{"formula": "aniline adsorbed on bare zinc-blende ZnS(110)", "case": "molecularly adsorbed at 0.82 per nm²", "xc": "r2SCAN+rVV10", "shortest adsorbate–surface N–Zn distance [Å]": 2.17, "shortest H-bond distance r(H···S), adsorbate N-H donor [Å]": 2.51, "maximum adsorption-induced C–N bond length change [Å]": 0.041, "maximum adsorption-induced N–H bond length change [Å]": 0.015, "largest C-C bond length change upon adsorption [Å]": -0.011}
{"formula": "SiH(NMe2)3 adsorbed on bare wurtzite ZnO(10-10)", "case": "molecularly adsorbed at 0.75 per nm²", "xc": "r2SCAN+rVV10", "remark": "partly dissociated, with a bond stretched by over 18%; at best metastable, as a reacted form is lower in r2SCAN+rVV10", "shortest adsorbate–surface N–Zn distance [Å]": 1.96, "shortest adsorbate–surface Si–O distance [Å]": 1.70, "maximum adsorption-induced Si–N bond length change [Å]": 0.367, "maximum adsorption-induced C–N bond length change [Å]": 0.032}